Within PET-OMat-S (machine-learned potential), anhydrite (CaSO4) (Cmcm) (-2.4% biaxial strain in the (001) plane) is found to have a ΔE vs. the undeformed cell of 7.537 meV/atom and a mean in-plane stress (negative in compression) of -4.090 GPa.